formula & space group & system & functional & remark & result \\
\hline
monoclinic HfO$_{2}$ & P2$_{1}$/c, monoclinic & La on the Hf site paired with Ta on the Hf site, in its lowest form at each charge & HSE06 & not checked against measurements & V$_{rel}$ (q = +1, E$_{F}$ = VBM) 11.1 Å^3; relaxation volume at charge +1, Fermi level at the bottom of the conduction band 11.2 Å^3 \\
ZnSe & - & P on the Se site, in its lowest form at each charge & HSE06 & not checked against measurements & V$_{rel}$ (q = +1, E$_{F}$ = VBM) 16.8 Å^3; relaxation volume at charge +1, Fermi level at the bottom of the conduction band 28.3 Å^3; min. slope of formation energy vs. (001) biaxial tensile strain across orientational variants of the defect, q = +1, E$_{F}$ = VBM -95 meV/%; (dE_f/dε_∥)_max over orientations, (001) biaxial strain, tension positive, q = +1, E$_{F}$ = E$_{VBM}$ 25 meV/%; lowest slope of formation energy vs. tensile strain among defect orientations, uniaxial stress along [110], charge +1, Fermi level at the valence band maximum -54 meV/%; maximum strain derivative of the defect formation energy over orientations, uniaxial tension along [110], charge state +1, Fermi level at the VBM 35 meV/% \\
bixbyite Sc$_{2}$O$_{3}$ & - & N on the O site paired with N on the O site, in its lowest form at each charge & r2SCAN & not checked against measurements & V$_{rel}$ (q = +1, E$_{F}$ = VBM) 3.1 Å^3; relaxation volume at charge +1, Fermi level at the bottom of the conduction band 4.5 Å^3 \\
α-Al2O3 & R-3c & Zn on Al's site next to interstitial Cu, in its lowest form at each charge & r2SCAN & not checked against measurements & V$_{rel}$ (q = 0) 16.2 Å^3; rate of change of formation energy with (001) in-plane biaxial tensile strain at charge 0 -385 meV/%; ∂E$_{form}$/∂ε for [100] uniaxial loading with free lateral relaxation, tensile strain positive, charge 0 -136 meV/% \\
rutile GeO$_{2}$ & - & vanadium interstitial defect, in the lowest form on its migration path & PBEsol & not checked against measurements & V$_{rel}$ (q = +2, E$_{F}$ = VBM) 19.5 Å^3; relaxation volume at charge +2, Fermi level at the bottom of the conduction band 35.9 Å^3 \\
CuAu-I ordered InGaAs2 & P-4m2 & Ag on Ga's site, an ordered alloy, in its lowest form at each charge & r2SCAN & not checked against measurements & V$_{rel}$ (q = -2, E$_{F}$ = VBM) 7.2 Å^3; relaxation volume at charge -2, Fermi level at the bottom of the conduction band -23.6 Å^3; strain derivative of the defect formation energy, dE_f/dε, for biaxial tension in the (001) plane, q = -2, E$_{F}$ at the VBM 18 meV/%; slope of defect formation energy vs. tensile strain, uniaxial stress loading along tetragonal [100], charge -2, Fermi level at VBM 9 meV/% \\
α-quartz SiO$_{2}$ & P3$_{2}$21, trigonal & Sn on the Si site paired with a H interstitial defect, in its lowest form at each charge & HSE06 & depends on the cell's size; not checked against measurements & V$_{rel}$ (q = -1, E$_{F}$ = VBM) 47.1 Å^3; relaxation volume at charge -1, Fermi level at the bottom of the conduction band 30.3 Å^3; strain derivative of the defect formation energy, dE_f/dε, for biaxial tension in the (001) plane, q = -1, E$_{F}$ at the VBM -161 meV/%; lowest slope of formation energy vs. tensile strain among defect orientations, uniaxial stress along [100], charge -1, Fermi level at the valence band maximum -95 meV/%; maximum strain derivative of the defect formation energy over orientations, uniaxial tension along [100], charge state -1, Fermi level at the VBM -45 meV/% \\
bromellite (BeO) & - & Ga on the Be site paired with a Be vacancy defect, in the lowest form on its migration path & r2SCAN & a rival form or path lies close; not checked against measurements & V$_{rel}$ (q = -1, E$_{F}$ = VBM) 10.5 Å^3; relaxation volume at charge -1, Fermi level at the bottom of the conduction band 2.6 Å^3 \\
TiC & Fm$\bar{3}$m, cubic & V_C–Cl complex, Cl next to 6 Ti and 12 C & r2SCAN & rough, from a coarse k-mesh & relaxation volume ΔV$_{rel}$ 9.6 Å^3 \\
TiAlN$_{2}$ & I4$_{1}$/amd, tetragonal & V_Ti–Ar complex, Ar next to 6 N and 7 Ti and 5 Al, one Al atom moved from its own site to a site of Ti & r2SCAN & rough, from a coarse k-mesh & relaxation volume ΔV$_{rel}$ 11.1 Å^3 \\
rutile SnO2 & P42/mnm & Ca on Sn's site, in its lowest form at each charge & DD-r2SCAN & not checked against measurements & V$_{rel}$ (q = -2, E$_{F}$ = VBM) 12.1 Å^3; relaxation volume at charge -2, Fermi level at the bottom of the conduction band -5.1 Å^3; strain derivative of the defect formation energy, dE_f/dε, for biaxial tension in the (001) plane, q = -2, E$_{F}$ at the VBM -203 meV/%; strain derivative of the defect formation energy under uniaxial tension along [100], charge state -2, Fermi level at the VBM -40 meV/% \\
ordered Hf$_{0.5}$Zr$_{0.5}$O$_{2}$ & Pc, monoclinic & La on the Hf site paired with Y on the Hf site, an ordered alloy, in its lowest form at each charge & HSE06 & not checked against measurements & V$_{rel}$ (q = 0) 20.1 Å^3; rate of change of formation energy with (001) in-plane biaxial tensile strain at charge 0 -332 meV/%; ∂E$_{form}$/∂ε for [100] uniaxial loading with free lateral relaxation, tensile strain positive, charge 0 -127 meV/% \\